Computed values

Li2BaCaP2 in P-3m1, Rb substituting for Ba, 1 in 4 | r2SCAN meta-GGA | calculated widest band gap in the vicinity of the Fermi level 1.192 eV | calculated gap between the highest occupied and lowest unoccupied levels 0.000 eV
K3BAs2 (110) in C2/c, 6.3 Å slab | HLE16 | electron affinity χ 1.68 eV
NbSnPt2S8 in C2/m, neutral interstitial Sn (Sn_i), vs. pure elements, 24 atoms/cell | rVV10 | formation energy E_f 0.89 eV
Nb2Sn (001) in I4/mmm, 13.6 Å slab | r²SCAN+SOC | electron work function 3.60 eV
CrAl8 in I4/mmm, (001) surface, 7.8 Å film | DFT (PBEsol) (remark: doubtful) | spin polarisation near the Fermi level -7.93 %
ordered InP0.75As0.25 (11-20) in P3m1, 8.4 Å slab | DFT (PBEsol) | surface energy γ 0.56 J m⁻²
Hf2Zr3Sb3 in P63/mcm, neutral antisite Sb on the Zr sublattice (SbZr), simulation box of 32 atoms | HSE06 hybrid DFT | DOS near E_F (about ±0.4 eV) 0.483 states/eV per atom
hexagonal gadolinium indate | PBE0 | calculated widest band gap in the vicinity of the Fermi level 4.131 eV | calculated gap between the highest occupied and lowest unoccupied levels 4.131 eV | maximum site-projected spin moment 6.940 Bohr magnetons